We ran r2SCAN+rVV10 on C2H2 adsorbed on bare anatase TiO2(101) (coverage 0.86 per nm², intact) and found that its deformation energy of the surface is 0.08 eV, its deformation energy of the adsorbate is 0.00 eV, its interaction energy of the deformed adsorbate and surface is -0.67 eV, its nonlocal dispersion term of the adsorption energy is -0.17 eV, its zero-point energy change on adsorption is 0.04 eV and its highest harmonic wavenumber of the adsorbate is 3476 cm-1.

We ran DFT-PBEsol on the (332)[1-10] symmetric tilt grain boundary in θ-CuAl2 (remark: not checked against measurements; sensitive to the k-points) and found that its grain boundary energy is 0.216 J/m².

When the 180° domain wall on (11-20) in wurtzite Zn0.917Cd0.083O (the armchair inversion boundary, one random arrangement of 240 sites) is calculated with r2SCAN on r2SCAN+rVV10 geometries (remark: not checked against measurements), the wall energy is 182 mJ/m² and the mean barrier for the wall to move one step, held flat is 129 mJ/m².

When near-interface Si dangling bond (back bonds: 2 N, 1 O) in Si₂N₂O on Si(001) (3.5 Å into the amorphous Si2N2O from interface 1, total charge 0, reaction: Si• + HF → Si-F + H) is calculated with DFT-HSE06 (remark: one path at one site in one model; the released atom ends up bonded, not free; an end point may not be fully relaxed; not checked against measurements), the forward barrier is 0.98 eV, the reverse barrier is 1.52 eV and the reaction energy (final less initial state) is -0.54 eV.

When the reaction Ru(acac)* + H* → Ru* + Hacac* on Ru(0001) (Hacac: acetylacetone (enol), acac: acetylacetonate) is calculated with harmonic transition-state theory on RPBE//rev-vdW-DF2, the log10 of the forward rate constant in s⁻¹ (200 °C, per site at unit coverages) is -11.5, the log10 of the forward rate constant in s⁻¹ (300 °C, per site at unit coverages) is -7.1, the log10 of the forward rate constant in s⁻¹ (400 °C, per site at unit coverages) is -4.1 and the log10 of the backward rate constant in s⁻¹ (300 °C, per site at unit coverages) is 5.7.

We ran PBEsol on r2SCAN+rVV10 geometries on a free-standing (110) film of 2 cation layers cut from tetragonal (P42/nmc) Hf0.5Zr0.5O2 (indexed on a 3.6 × 3.6 × 5.2 Å cell, Hf and Zr in alternate planes, with 2 × (O replaced by 2 F) on each face per 26 Å² cell) (remark: not checked against measurements; the film left that phase as it relaxed, and what it became depends on the search; the bare film was held to its symmetry) and found that its energy change from the bare film (per O replaced by 2 F, taking up HF and giving off H2O, negative if favorable) is -3.509 eV.

We ran r2SCAN+rVV10 on (0001)-oriented β-phase Si₃N₄ with surface densities of 6.0 F/nm² and 6.0 NH/nm², onto which 4.0 HF/nm² have then adsorbed (1.50 nm^2 surface supercell) (remark: a rebuilt layer, which a real surface needn't reach; from a provisional projection) and found that its mean H-N ICOHP (added H bonded to 1 N) is -8.96 eV and its mean H-N bond order ICOBI (added H bonded to 1 N) is 0.84.

When aluminum impurity at the Σ5 (310)[001] symmetric tilt boundary in fcc rhodium (substitutional at Rh site, 4.38 solute atoms/nm²) is calculated with r2SCAN + Landauer transport (remark: this method missed its lab check on pure metals' clean boundaries; may not be converged), the specific resistance added to the clean boundary's is 0.204 fΩ m², the specific resistance is 0.728 fΩ m², the mean electron reflection probability is 63.3 % and the Landauer conductance per area is 0.8692 ×10¹⁵ S/m².

We ran PBE0-D3(BJ) on the gas-phase reaction SiMe(NMe2)3 + H2O → SiMe(NMe2)2(OH) + HNMe2 (remark: not checked against measurements) and found that its reaction enthalpy at 298 K is -40.6 kJ/mol and its reaction entropy at 298 K and 1 bar is 28 J/(mol K).

We ran DFT-PBEsol on Al on Hf's site paired with one Hf vacancy in Al3Hf [I4/mmm] (D022 structure) (remark: not checked against measurements; its lowest form is 2 × Hf vacancy plus Al interstitial) and found that its binding energy (positive if they attract) (2 × Hf vacancy and Al interstitial) is 1.40 eV.

When gaseous FeOBr⁻ (quintet, anion of: bromooxoiron) is calculated with ωB97X-D3(BJ), the harmonic wavenumber (mode 1 of 4 in ascending order) is 118 cm-1, the harmonic wavenumber (mode 2 of 4 in ascending order) is 120 cm-1, the harmonic wavenumber (mode 3 of 4 in ascending order) is 237 cm-1 and the harmonic wavenumber (mode 4 of 4 in ascending order) is 873 cm-1.

We ran r2SCAN+rVV10 on non-polar orthorhombic (Pbcn) Hf0.5Zr0.5O2 with Sb on 12.5% of the cation sites and compensating vacancies on 3.12% of the O sites (stress-free, one quasi-random Hf14Zr14Sb4O62 cell) (remark: not checked against measurements) and found that its shortest edge of the pseudocubic cell is 4.991 Å, its middle edge of the pseudocubic cell is 5.208 Å and its longest edge of the pseudocubic cell is 5.665 Å.

When a titanium substitutional on gallium in GaAs (net charge +1 per defect, number density 1 x 10^20/cm^3, scattering by free charge carriers excluded) is calculated with r2SCAN + T-matrix and Boltzmann transport (remark: this method missed its lab check on dopants that give free carriers; the defect's scattering is probably a little low), the mean phonon-defect scattering rate from the force-constant change alone (0.5 THz) is 0.050 ns⁻¹, the mean phonon-defect scattering rate from the force-constant change alone (1 THz) is 1.0 ns⁻¹, the mean phonon-defect scattering rate from the force-constant change alone (1.5 THz) is 7.9 ns⁻¹, the mean phonon-defect scattering rate from the force-constant change alone (2 THz) is 37 ns⁻¹, the mean phonon-defect scattering rate from the force-constant change alone (3 THz) is 36 ns⁻¹ and the mean phonon-defect scattering rate from the force-constant change alone (4 THz) is 6.1 ns⁻¹.

When rutile-type TiO₂ with 1 Al on the Ti sublattice and 1 F on the O sublattice per 8-formula-unit cell (most stable configuration found, (110)-oriented film, 0% in-plane biaxial strain, Cm symmetry, axes of the ideal rutile cell, a ≤ b, monodomain, fixed strain, 0 K) is calculated with DFT (LDA) (remark: the same calculation in r2SCAN+rVV10 missed its lab check; the cell is polar, so this may be a frozen ferroelectric's response; r2SCAN+rVV10 missed a lab check of how strain shifts anatase's soft mode; undoped rutile TiO2 comes out much too soft), the polarization induced by 1 MV/cm (normal to the film, in the softer sense) is 12.72 μC/cm² and the energy density stored at 1 MV/cm (normal to the film, in the softer sense) is 6.29 J/cm³.

When an O atom (bonded to 1 In, 1 Ga and 1 Zn at 1.87 to 2.15 Å) in a-InGaZnO₄ (cooling rate 3 K/ps) (defect-free, melt-quenched sample 3) is calculated with HSE06 on r2SCAN geometries (remark: such values missed their lab check; a learned potential made the glass), the quadrupole coupling C_Q of ¹⁷O is 5.47 MHz.

We ran HISS on a cobalt substitutional on silicon in 4H-SiC (hexagonal Si site, spin moment 1 μB in charge state 0 and 2 μB in charge state -1, metastable in charge state -1) (remark: such values missed their lab check) and found that its relaxation energy (charge 0, from the geometry of charge -1) is 0.33 eV, its Huang Rhys factor (charge 0, from the geometry of charge -1) is 5.1, its effective phonon energy (charge 0, along the 0/-1 configuration coordinate) is 56 meV, its relaxation energy (charge -1, from the geometry of charge 0) is 0.35 eV, its Huang Rhys factor (charge -1, from the geometry of charge 0) is 5.2 and its effective phonon energy (charge -1, along the 0/-1 configuration coordinate) is 60 meV.

When the reaction CH3* + H* → CH4(g) (recombinative desorption) at an adatom and the nearest rest atom (Si-CH3 and Ge-H) on otherwise clean adatom-terminated Si(111)(2×2) (periodic surface cell, 1.54 nm²) is calculated with r2SCAN+rVV10 (remark: not checked against measurements), the reaction energy (to the separated products) is 1.08 eV, the reaction energy (to the adsorbed products, before desorption) is 0.99 eV and the desorption energy of the gaseous product is 0.09 eV.

When the reaction Sc(OCH3)3* → Sc vacancy + Sc(OCH3)3(g) at a top Sc atom (originally bonded to 5 F) on fivefold-coordinated site on ScF₃(100) (1.62 nm^2 surface supercell) is calculated with rev-vdW-DF2//r2SCAN+rVV10 (remark: not checked against measurements; a state may be metastable; the vacancy's form may be peculiar to r2SCAN+rVV10), the desorption energy of the etch product is 4.87 eV.

When a 6-atom Mo cluster on α-cristobalite SiO2(101) with 4.9 single silanols per nm² (lowest form found, unreacted with the surface) is calculated with DFT-PBEsol (remark: the same calculation in r2SCAN+rVV10 missed its lab check; may include a change of the surface itself; rests on an intact structure that is metastable against reacting with the surface), the binding energy per atom against isolated adatoms (positive if bound) is 3.85 eV, the energy to detach one atom as an isolated adatom is 4.70 eV, the energy per atom relative to the bulk metal is 2.97 eV, the binding energy per atom against free atoms (positive if bound) is 4.15 eV, the energy to split into adsorbed clusters of 4 and 2 atoms is 4.54 eV and the energy to split into adsorbed clusters of 3 and 3 atoms is 6.10 eV.

We ran DFT-HSE06 on the tetragonal polymorph of ZrO₂ (P42/nmc) with germanium replacing 12.5% of the host cations (fully relaxed, single Zr₂₈Ge₄O₆₄ SQS) (remark: the same calculation in r2SCAN+rVV10 missed its lab check; the tetragonal cell is distorted, and is tetragonal only on average) and found that its mean static permittivity (at fixed strain) is 34.5, its lowest principal static permittivity (at fixed strain) is 18.6, its middle principal static permittivity (at fixed strain) is 33.4 and its highest principal static permittivity (at fixed strain) is 51.3.

We ran BEEF-vdW on rev-vdW-DF2 geometries on an ordered monolayer of the amine C8H19N (R-NH2 → RNH2*, R = octyl) on clean copper (100) surface (molecular coverage 4.51 nm⁻², 2 per periodic cell) (remark: this kind of calculation missed its lab check; such changes were mostly too negative; not every molecule is bonded to the surface) and found that its change in work function on coating is -1.59 eV.

We ran DFT-r2SCAN on a Zn atom (bonded to 4 O; 3.42 Å from the defect) at interstitial H (charge -1; as H on metal; nearest metals Ga at 1.6 Å, Zn at 2.0 Å, Ga at 2.6 Å, Ga at 2.9 Å and Ga at 3.0 Å) in In-Ga-Zn oxide (amorphous, 1:3:2 metal atomic ratio) (remark: such values missed their lab check; a learned potential made the glass; usually not the lowest form at this charge) and found that its quadrupole coupling C_Q of ⁶⁷Zn is 23.0 MHz and its field-gradient asymmetry η is 0.70.

We ran ωB97M-V/SMD//B3LYP-D4 on Ta₂O₅ etching in water (cluster TaO(OH)₂-OTaO(OH)₂, Ta-O bond broken by 2 HF) (route starting with metal binding of the new group, in 1 M pre-associated etchant with 3 extra explicit solvent waters) (remark: this method missed its lab check; the metal has fewer neighbors than in many solids, so may react far more easily than its film; the metal may hold too few waters; ωB97M-V's barriers on metals are below measured ones; forms with a further bridge, which can be much lower, were left out) and found that its Gibbs energy barrier at 25 °C (largest rise from the reactants or any minimum reached first) is 73.3 kJ/mol and its log10 of the Eyring rate per bond in s⁻¹ (25 °C, 1 mol/L of preassociated etchant) is 0.0.

We ran RPBE on rescaled rev-vdW-DF2 geometries on a layer of atomic H on the Al/Ir-terminated IrAl(110) surface (H coverage of 9.8 atoms/nm²) (remark: the same calculation in rev-vdW-DF2 missed its lab check on pure metals) and found that its mean adsorption energy per H atom (H taken from gaseous ½ H2, negative if exothermic) is -0.47 eV.